tetragonal F5GaRb2 (space group P4/mmm, No. 123) by DFT-HSE06 -> K0 24 GPa
hexagonal MgSiZr (space group P-6m2, No. 187) by DFT-HSE06 -> K0 99 GPa
orthorhombic CsO6Rb (space group Cmmm, No. 65) by MACE-MPA-0 (machine-learned potential) (remark: doubtful: it relaxed to a cell whose proportions differ from the given one's by over 8%) -> K0 15 GPa
hexagonal GeMo6Si2 (space group P-62m, No. 189) by DFT-PBEsol -> K0 250 GPa
BaAg2GaGe (space group I-4m2) by PET-MAD-S 1.6 (machine-learned potential) -> K0 52 GPa
KOsF6 (space group R-3m) by SevenNet-l3i5 (machine-learned potential) -> K0 19 GPa
tetragonal GeLuS (space group P4/nmm, No. 129) by DFT-PBEsol -> K0 91 GPa
trigonal BiCoIn2Sn (space group P3m1, No. 156) by PET-OMat-S (machine-learned potential) -> K0 44 GPa
orthorhombic HLiO3Sc2 (space group Immm, No. 71) by MACE-MPA-0 (machine-learned potential) -> K0 141 GPa
cubic Lu3MgO (space group Pm-3m, No. 221) by MACE-MPA-0 (machine-learned potential) -> K0 81 GPa
tetragonal Cd2GeTe4 (space group I-4, No. 82) by DFT-PBEsol -> K0 31 GPa
hexagonal MgPd2Zn3 (space group P6/mmm, No. 191) by PET-OMat-S (machine-learned potential) -> K0 93 GPa
TiMo2 (space group P4/nmm) by PET-MAD-S 1.6 (machine-learned potential) -> K0 150 GPa
orthorhombic BaInPtSn2 (space group Imm2, No. 44) by DFT-PBEsol -> K0 67 GPa
trigonal LaS3Zn2 (space group P-3m1, No. 164) by DFT-PBEsol -> K0 83 GPa
orthorhombic O8Ru3W (space group Immm, No. 71) by DFT-PBEsol -> K0 275 GPa
tetragonal Ag2AlCu (space group P4mm, No. 99) by PET-MAD-S 1.6 (machine-learned potential) (remark: doubtful: it relaxed to a cell whose proportions differ from the given one's by over 8%) -> K0 97 GPa
orthorhombic O2Se (space group P212121, No. 19) by DFT-PBEsol -> K0 18 GPa
orthorhombic Ga3Hf2Zr (space group Cmmm, No. 65) by PET-OMat-S (machine-learned potential) -> K0 109 GPa
tetragonal Co3In2W (space group P4/mmm, No. 123) by DFT-PBEsol -> K0 182 GPa
orthorhombic Mo2NbSe8W (space group Pmm2, No. 25) by GFN1-xTB (tight binding) -> K0 50 GPa
BaSrPt2As2 (space group P-3m1) by MACE-MPA-0 (machine-learned potential) -> K0 70 GPa
rhombohedral As4Ga2In5N3 (space group R3m, No. 160) by PET-OMAD-S (machine-learned potential) -> K0 73 GPa
tetragonal CdMg2S5Zn2 (space group I-4m2, No. 119) by PET-MAD-S 1.6+D3(BJ) (machine-learned potential) -> K0 68 GPa